Simulation summary

AlBN2 (P3m1), neutral B_Al defect, 36-atom host supercell by PBE0@PBE => theoretical largest energy gap near the Fermi level 6.229 eV, theoretical energy gap between occupied and unoccupied states 6.229 eV